crystal	symmetry	system	method	result
Ru-Co compound RuCo$_4$	C2/m, monoclinic	(001) facet, 15.8 Å film	DFT (PBEsol)	mean distance to the closest neighbouring atom 2.425 Å; film thickness measured between the outermost atomic centers 14.60 Å; minimum atomic pair distance r$_{min}$ 2.404 Å
WSeTe	P-3m1	sheet, 3 layers	rev-vdW-DF2	mean distance to the closest neighbouring atom 2.616 Å; out-of-plane distance between the outermost atoms 17.15 Å; average spacing between adjacent layers 6.821 Å
wurtzite ZnS	P63mc	(10-10) surface, 16.4 Å film	DFT (PBEsol)	mean distance to the closest neighbouring atom 2.285 Å; film thickness measured between the outermost atomic centers 14.55 Å; minimum atomic pair distance r$_{min}$ 2.197 Å
TiSi (titanium silicide)	Cmmm, orthorhombic	(100) facet, 5.5 Å film	DFT (PBE)	mean distance to the closest neighbouring atom 2.647 Å; film thickness measured between the outermost atomic centers 3.699 Å; minimum atomic pair distance r$_{min}$ 2.639 Å
TaNbN$_2$ (tantalum niobium nitride)	Imm2, orthorhombic	(100) facet, 7.2 Å film	DFT (PBEsol)	mean distance to the closest neighbouring atom 2.095 Å; film thickness measured between the outermost atomic centers 5.748 Å; minimum atomic pair distance r$_{min}$ 1.975 Å
ferroelectric NNaO$_2$	-	(010) facet, 8.1 Å film	DFT (r2SCAN)	mean distance to the closest neighbouring atom 1.537 Å; film thickness measured between the outermost atomic centers 7.472 Å; minimum atomic pair distance r$_{min}$ 1.243 Å
GeNiPtSi	Pmn2$_1$, orthorhombic	(100) facet, 3.5 Å film	DFT (PBEsol)	mean distance to the closest neighbouring atom 2.364 Å; film thickness measured between the outermost atomic centers 2.932 Å; minimum atomic pair distance r$_{min}$ 2.323 Å
W-Mo compound W$_3$Mo$_2$	C2/m, monoclinic	(100) facet, 19.5 Å film	DFT (PBE)	mean distance to the closest neighbouring atom 2.674 Å; film thickness measured between the outermost atomic centers 17.78 Å; minimum atomic pair distance r$_{min}$ 2.553 Å
Ni2AsSb	P-6m2	(11-20) surface, 7.5 Å film	DFT (PBEsol)	mean distance to the closest neighbouring atom 2.389 Å; film thickness measured between the outermost atomic centers 6.006 Å; minimum atomic pair distance r$_{min}$ 2.315 Å
B1 MgS	-	(001) facet, 12.9 Å film	DFT (r2SCAN)	mean distance to the closest neighbouring atom 2.558 Å; film thickness measured between the outermost atomic centers 10.54 Å; minimum atomic pair distance r$_{min}$ 2.499 Å
Ni$_2$Ge (nickel germanide)	P6$_3$/mmc, hexagonal	(10$\bar{1}$0) facet, 13.8 Å film	DFT (PBEsol)	mean distance to the closest neighbouring atom 2.348 Å; film thickness measured between the outermost atomic centers 12.65 Å; minimum atomic pair distance r$_{min}$ 2.226 Å
M-NbO$_4$Y	-	(010) facet, 5.5 Å film	DFT (PBE)	mean distance to the closest neighbouring atom 1.918 Å; film thickness measured between the outermost atomic centers 4.685 Å; minimum atomic pair distance r$_{min}$ 1.848 Å